compound  symmetry  system  functional  distance between the Ti-Si neighbours that the load stretches most (at 0% tensile strain) [Å]  distance between the Ti-Si neighbours that the load stretches most (at 1.2% tensile strain) [Å]  distance between the Ti-Si neighbours that the load stretches most (at 3% tensile strain) [Å]  distance between the Ti-Si neighbours that the load stretches most (at 6% tensile strain) [Å]  distance between the Ti-Si neighbours that the load stretches most (at 9% tensile strain) [Å]  distance between the Ti-Si neighbours that the load stretches most (at 12% tensile strain) [Å]
titanium disilicide  #70  C54 phase, lattice parameters b < a < c, loaded normal to the (010) planes, cell laterally clamped  r²SCAN  2.740  2.766  2.805  2.871  2.937  3.004